Calculations on the reaction Hf(NMe2)4 → HfC8H24N4(H)* (in which the surface's O-H bond parts, with what it took from the surface in brackets; Hf(NMe2)4 = tetrakis(dimethylamido)hafnium) at a full inhibitor layer of p-toluidine (bound by toluidine + OH* → C7H8N* + H2O; 4.2 per nm²), less one molecule per cell, on non-crystalline HfO2 with 6.7 surface OH groups per square nanometer (cell footprint 1.19 nm², gas pressure set to 10 Pa) with transition-state theory on ωB97M-V//r²SCAN+rVV10 (remark: not checked against measurements; one patch of a glass that a learned potential made; the product can fall back, so it assumes a further step that takes 1 s; with estimated vibrations) yield a log10(r_net / s⁻¹) per site at 150 °C, competing reactions neglected of -10.9, a log10(r_net / s⁻¹) per site at 250 °C, competing reactions neglected of -12.8 and a log10(r_net / s⁻¹) per site at 350 °C, competing reactions neglected of -14.1.
Calculations on tricarbonyl(trimethylenemethane)ruthenium adsorbed on a full inhibitor layer of phenylphosphonic acid (bound by PhPO3H2 → PC6H6O3* + ½ H2; 4.5 per nm²), less one molecule per cell, on clean (100) surface of TiN (simulation cell cross-section 1.78 nm²) with r²SCAN+rVV10 (remark: not checked against measurements) yield a molecular adsorption energy (negative if bound) of -0.60 eV.
Calculations on the reaction Ru(PhEt)(Et-chd) → Ru(PhEt)* + Et-chd (Ru(PhEt)(Et-chd) = (1-ethyl-1,4-cyclohexadiene)(ethylbenzene)ruthenium) at a full inhibitor layer of bis(dimethylamino)dimethylsilane (bound by SiMe2(NMe2)2 + H* → SiC4H12N* + C2H7N; 0.7 per nm²) on methylated amorphous SiO2 (a model of SiOCH), with 2.8 Si-CH3 and 1.4 OH per nm² (1.45 nm² cell, gas at 10 Pa) with transition-state theory on r²SCAN+rVV10 (remark: not checked against measurements; a spectator ligand has slipped on or left its metal; no saddle was found; one patch of a glass that a learned potential made; the products lie above the transition state; the slab may have a lower form; with estimated vibrations) yield a log10(r_net / s⁻¹) per site at 150 °C, competing reactions neglected of -35.1, a log10(r_net / s⁻¹) per site at 250 °C, competing reactions neglected of -27.6 and a log10(r_net / s⁻¹) per site at 350 °C, competing reactions neglected of -22.5.